{"formula": "Hf2TiC2", "sg": "C2/m", "case": "(001) surface, 17.6 Å film", "xc": "r2SCAN", "density of states within about 0.2 eV of the Fermi level [states/eV per atom]": 0.408}
{"formula": "In2Ga3As4Sb", "sg": "I-4m2", "case": "neutral Ga-on-In antisite, 30-atom cell, from the pure elements", "xc": "r2SCAN", "defect formation energy [eV]": -0.16}
{"formula": "La2PtCu3Al4 intermetallic", "sg": "C222, no. 21", "case": "point defect Sn(Al) (site 2 of 3), 1/12 substitution", "xc": "MS-B86bl", "remark": "doubtful: it includes the strain energy of another functional's geometry", "substitution energy [eV]": -0.37}
{"formula": "In3GaP4", "sg": "Pmm2", "case": "neutral In-on-Ga antisite, 32-atom cell, from the pure elements", "xc": "r2SCAN", "defect formation energy [eV]": 0.22}
{"formula": "MgYAu2", "sg": "P63/mmc", "xc": "r2SCAN+rVV10", "density of states within about 0.4 eV of the Fermi level [states/eV per atom]": 0.501}
{"formula": "MoCuAl4 intermetallic", "sg": "P4/mmm, no. 123", "xc": "PET-OMAD-S (machine-learned potential)", "bulk modulus [GPa]": 103}
{"formula": "ordered MoS1.5Te0.5", "sg": "P2/m, no. 10", "xc": "SCAN+rVV10", "hole mass (harmonic mean over directions) [m_e]": 1.053}
{"formula": "tantalum iridium silicide TaIrSi", "sg": "Pnma, no. 62", "case": "(001)-oriented surface, slab thickness = 3.6 Å", "xc": "r2SCAN+D3(BJ)", "work function [eV]": 4.23}